Simulation summary

With PBE0@PBE, we obtain for Al$_{3}$YLa$_{2}$O$_{9}$ in Cmmm (under an applied pressure of 12 GPa) a calculated lowest direct bandgap of 6.028 eV.

Calculations on Pb$_{3}$PSb in P2 (ordered, space group Pmm2) with WC yield a near-Fermi-level density of states (DOS, window half-width ≈ 0.4 eV) of 0.371 states/eV per atom.

With DFT (PBE), we obtain for Al$_{4}$LuBaGe$_{4}$ in P2/m a ρ of 5.174 g/cc, a mean NN distance of 2.656 Å, an a-axis length of 7.130 Å, a length of lattice vector b of 4.284 Å, a lattice parameter c of 7.468 Å and a lattice parameter β (conventional cell) of 90.20 deg.

Calculations on a 2D sheet of WNI with DFT (PBE) (remark: doubtful) yield a WF of 5.06 eV.